Computed values

With r2SCAN, we obtain for LuYO4 [Cm] an E_f of -3.22 eV/atom. With HSE06, we obtain for NbRhIr2 [P4/mmm] an elastic constant C13 of 228.9 GPa, an elastic constant C33 of 547.4 GPa, an elastic constant C44 of 259.6 GPa, a VRH Poisson's ratio of 0.233, a polycrystalline longitudinal sound velocity of 6.115 km s⁻¹ and an aggregate shear-wave velocity V_S of 3.606 km s⁻¹. Calculations on Hf2N2Se [P6_3/mmc] with HSE06 yield a theoretical minimum vertical band gap of 2.834 eV. With PBEsol, we obtain for intermetallic V3Zn [Cmmm] (remark: without LO-TO splitting) a highest Γ-point phonon frequency of 276 1/cm. With SCAN, we obtain for BaCdSe2 (barium cadmium selenide) [P6_3/mmc] a directionally averaged hole effective mass (harmonic mean) of 0.379 m_e. Calculations on intermetallic MgLa2Y [P4/mmm] with HSE06 yield a minimum optical phonon frequency ω_min at the Γ point (imaginary modes negative) of -46.50 1/cm. Calculations on TiRuCoP2 [I-4m2] (on the lattice of ScRuCoP2) with HISS+SOC yield a theoretical energy gap of 0.00 eV. With GFN1-xTB (tight binding), we obtain for wurtzite carborundum (+1.5% equibiaxial strain in (11-20), other strain components zero) a strain energy of 7.855 meV atom⁻¹ and an average in-plane stress (tensile positive) of 7.216 GPa. Calculations on In3Al2P4Sb [R3m] (+4.5% (0001) biaxial strain) with r2SCAN+rVV10 yield an average volume per atom of 26.6 Å3/atom. With HSE06, we obtain for Mg2Ge3S3Se2 [R-3m] a theoretical minimum vertical band gap of 1.152 eV. With PBEsol, we obtain for In2TiF6 [C2/m] (+1.5% shear strain between [001] and [010]) a strain energy of 0.037 meV atom⁻¹ and a shear stress component of 0.045 GPa. In the lab, PbTiO3 (P4mm) shows a bulk modulus of 88 GPa (tetragonal perovskite, single crystal, Brillouin light scattering). With r2SCAN, we obtain for tetragonal PbTiO3 [P4mm] (remark: doubtful: two programs disagree under PBEsol) a bulk elastic modulus of 70 GPa. Calculations on RbNaGa2Si2 [P4mm] with PET-OMat-S (machine-learned potential) yield an E_f of -0.01 eV/atom. With PET-OMat-S (machine-learned potential), we obtain for GaAl3N4 (gallium aluminum nitride) [C2/m] (-2% (001) biaxial strain) a strain energy of 11.77 meV atom⁻¹ and an average in-plane stress (tensile positive) of -11.12 GPa. Calculations on Ba2RuTaO6 (barium ruthenium tantalum oxide) [Fm-3m] with r2SCAN yield an E_f of -2.75 eV/atom. Calculations on trilead tetraoxide (Pb3O4) [Pbam] (+1.5% (100) biaxial strain) with LDA yield a strain energy of 3.209 meV atom⁻¹ and an average in-plane stress (tensile positive) of 2.255 GPa. With PET-OMAD-S+D3(BJ) (machine-learned potential), we obtain for MgCdZn2S4 (magnesium cadmium zinc sulfide) [I-42m] an average volume per atom of 20.7 Å3/atom. Calculations on Al2B6N5P3 [P3m1] with PBE0 yield a theoretical energy gap of 1.74 eV. Calculations on RuCoAl [Cmcm] (+1.6% biaxial strain in the (001) plane) with PBEsol yield an average volume per atom of 12.8 Å3/atom. Calculations on Al2GaN2As [P3m1] with RPA@r2SCAN yield an E_f of -0.71 eV/atom. Calculations on BaMgS2O8 [R-3] with r2SCAN+D3(BJ) yield a directionally averaged hole effective mass (harmonic mean) of 2.867 m_e. Calculations on Sc2O2IBr [C2/m] with rVV10 (remark: doubtful) yield a directionally averaged hole effective mass (harmonic mean) of 0.815 m_e. With r2SCAN, we obtain for intermetallic Pt3In [I4/mmm] a DOS near E_F (about ±0.2 eV) of 0.626 states/eV per atom. Calculations on CsLi2Sb [R-3m] with PET-MAD-S 1.6 (machine-learned potential) yield a Voigt–Reuss–Hill shear modulus of 12.22 GPa, a Young's modulus (Voigt–Reuss–Hill average) of 29.73 GPa, an elastic constant C11 of 57.53 GPa, an elastic constant C12 of 7.58 GPa, an elastic constant C13 of 2.02 GPa and an elastic constant C33 of 29.01 GPa.